First-principles data

formula  symmetry  case  theory  HSE06+MBD-FI exfoliation energy [meV Å⁻²]
chromium titanium telluride (CrTiTe4)  C2/m, No. 12  scheme: MBD-FI, parts: layers  HSE06+MBD-FI (on r2SCAN+rVV10's structures)  19.73
tantalum platinum telluride (TaPtTe5)  Cmcm, No. 63  scheme: MBD-FI, parts: layers  HSE06+MBD-FI (on r2SCAN+D4's structures)  18.98